DFT results

[HSEsol] AgBrCl, neutral Ag vacancy in a sheet, 36-atom cell (remark: doubtful: the run may have ended in a false, metastable or unconverged electronic or spin state): electron work function = 6.75 eV